HISS gives interstitial H in amorphous In-Ga oxide (In:Ga = 2:1) (mean over samples) (remark: a learned potential made the glass; not checked against measurements; some of its traps are shallow in r2SCAN, and may ionise in a larger cell) an E_CBM − ε(+1/-1), each charge state in its own ground-state site of -0.50 eV.
LAK on r2SCAN geometries predicts that an H atom (neighbours Zn at 1.65 Å (which has 3 O), Zn at 2.11 Å (4 O); nearest O at 2.37 and 2.55 Å) with the most spin in its sphere at interstitial H (charge 0; as H on metal; nearest metals Zn at 1.6 Å, Zn at 2.1 Å, Zn at 2.8 Å, Zn at 3.2 Å and In at 3.3 Å) in amorphous multicomponent oxide with In, Ga and Zn cations in a mole ratio of 1:1:2 (remark: a learned potential made the glass; the structure isn't a minimum in HSE06; this form is never the stable one in HSE06) has a ¹H isotropic hyperfine coupling constant of 702 MHz, a principal ¹H hyperfine coupling constant of least magnitude of 700 MHz, a principal ¹H hyperfine coupling constant of intermediate magnitude of 703 MHz and a ¹H hyperfine coupling tensor principal component (largest in magnitude) of 704 MHz.